## Co2TiSnO6 (R3, no. 146)
revTPSS results
remark: doubtful: it includes the strain energy of another functional's geometry
energy relative to the composition-weighted average of CoTiO3 and CoSnO3 in their R-3 forms: 26.68 meV/atom